NiSi (nickel monosilicide) (space group Pnma), Os_Si center, chemical-potential range limited by precipitation of the pure elements or by vacancies forming spontaneously, without other compounds as competing phases by PBEsol on r2SCAN geometries (remark: not checked against measurements) => solution energy (Ni-rich, Os from bulk Os) 2.14 eV, solution energy (Si-rich, Os from bulk Os) 3.32 eV
monocation [Mg(HSO4)(H2O)5]⁺ in water solution, octahedral, singlet, ligand bound by 1 sulfuryl O, protonated at sulfuryl O; ligand, in any protonation state: sulfate by B3LYP-D4/C-PCM with no outer waters => highest harmonic wavenumber 3839 cm-1
sapphire (alumina), (Zr_Al–C_Al) defect complex, charge +2, atom: Zr with 6 O at 2.03 to 2.07 Å, part of the defect by PBEsol ΔSCF on r2SCAN geometries (remark: such values missed their lab check, which had only other elements) => core-level Zr 3d binding-energy shift (relative to Zr on Al's site at charge +1) -0.40 eV
baddeleyite-type hafnium oxide, (W_Hf–Sn_Hf) defect complex, ground-state configuration in each charge state by DFT-r2SCAN (remark: not checked against measurements) => relaxation volume (charge +1, Fermi level at the valence band top) -3.7 Å³, relaxation volume (charge +1, Fermi level at the conduction band bottom) -2.8 Å³
aqueous oxidation of the Si-Si bond of SiH(OSiH3)2-SiH3 (a cluster model of silicon's native oxide) by ClO⁻, with 3 extra water molecules treated explicitly, 1 mol L⁻¹ etchant, oxidation via a multistep mechanism by r2SCAN-D4/SMD//B3LYP-D4 (remark: this method missed its lab check) => Gibbs energy of the reactant complex relative to the separated reactants (25 °C) 31.9 kJ/mol, Gibbs energy of the first transition state relative to the separated reactants (Si-O forms, 25 °C) 35.1 kJ/mol, Gibbs energy of the intermediate relative to the separated reactants (adduct, 25 °C) 11.6 kJ/mol, Gibbs energy of the second transition state relative to the separated reactants (Si-O forms, Si-Si breaks and O-Cl breaks, 25 °C) 7.3 kJ/mol, Gibbs energy of the product complex relative to the separated reactants (25 °C) -485.8 kJ/mol
luzonite-type Ga3AlAs4, S_As center, atomically ordered alloy by DD-RSH-CAM + a hydrogenic model with r2SCAN's band mass (remark: this method missed its lab check) => transition level above valence band (+1/0) 1.89 eV, transition level below conduction band (+1/0) 0.00 eV
a-GeSe, reaction Ge-Se + HCl → Ge-Cl + H-Se of one molecule with one Ge-Se bond, one Ge–Se–Ge linkage of 113° picked for low TS energy, reacting bond 2.41 Å, with 1 Se and 3 Ge on the attacked Ge and 2 Ge on the leaving Se by r2SCAN+rVV10 (remark: this method missed its lab check on reaction energies; a learned potential made the glass; the attacked bond doesn't fully break) => reaction energy (from the free gas and the empty glass, negative if favourable) 0.08 eV
β-Si3N4(0001) (F: 6.0 nm⁻², NH: 6.0 nm⁻²), etch step (*N)SiF3 + COF2(g) → *N(COF) + SiF4(g) (COF2 breaking the last Si-N back bond; once the site has reacted with 2 HF), cell area 1.50 nm² by transition-state theory on HSE06-D3(BJ)//r2SCAN+rVV10 with a ωB97M-V cluster correction (remark: r2SCAN+rVV10 missed its lab check on barriers) => log10 of the rate of crossing the barrier in s⁻¹ (from the gas at 1 Torr, per free site, 25 °C) -42.1, log10 of the rate of crossing the barrier in s⁻¹ (from the gas at 1 Torr, per free site, 250 °C) -24.0, log10 of the rate of crossing the barrier in s⁻¹ (from the gas at 1 Torr, per free site, 600 °C) -14.1, log10 of the rate constant of crossing the barrier in s⁻¹ (from the adsorbed state, 25 °C) -36.3, log10 of the rate constant of crossing the barrier in s⁻¹ (from the adsorbed state, 250 °C) -16.2, log10 of the rate constant of crossing the barrier in s⁻¹ (from the adsorbed state, 600 °C) -5.5
gas-phase ligand exchange CpMo(CO)2(allyl) + SiH(CH3)3 → CpMo(CO)2H + Si(CH2CHCH2)(CH3)3 by ωB97X-D3(BJ) => activation entropy at 298 K and 1 bar (from separated reactants, singlet path) -187.7 J/(mol K), zero-point contribution to the activation enthalpy (from separated reactants, singlet path) 3.0 kJ/mol
gaseous SiCl3(acac), name: (acetylacetonato)trichlorosilane by binary-encounter-Bethe (BEB) theory on G0W0 levels//ωB97X-D3(BJ) (remark: not checked against measurements) => total electron-impact ionization cross section at 100 eV 27.4 Å², total electron-impact ionization cross section at 200 eV 21.7 Å², total electron-impact ionization cross section at 500 eV 12.7 Å², total electron-impact ionization cross section at 1000 eV 7.68 Å²
amorphous indium-gallium oxide (2:1 In:Ga), O atom (bonded to 2 In and 1 Ga; 3.37 Å from the defect) at an O vacancy with one H 2.6 Å away (charge -1; as H on metal; the missing O was bonded to 2 In and 1 Ga; the metals nearest to the vacant site are In at 1.4 Å, In at 1.9 Å, Ga at 2.2 Å, In at 3.4 Å and In at 3.4 Å) by DFT-r2SCAN (remark: not checked against measurements; a learned potential made the glass; metals trap two of the electrons, and in HSE06 such forms are almost never as stable as charge +1; without the cell's charged background, about 0.2 eV higher per unit of positive charge; with the core hole its sign may differ) => initial-state O 1s binding-energy shift (relative to its element's mean in the defect-free film) -0.30 eV, initial-state O 1s binding-energy shift (relative to the same atom without the defect) -0.16 eV
beta-gallium oxide (space group C2/m), (V_O–Ca_Ga) defect complex, CN(Ga site) = 4 O at 1.84 Å on average, CN(O site) = 3 Ga at 1.91 Å on average, total moment 1 μ_B in the +2 charge state and 0 μ_B in the +1 charge state, using the metastable structure of the +1 charge state by DFT-r2SCAN (remark: one charge would lose its carrier to a band) => mass-weighted displacement ΔQ between the charge states (+2/+1) 2.28 amu^½ Å, largest displacement of an atom between the charge states (+2/+1) 0.21 Å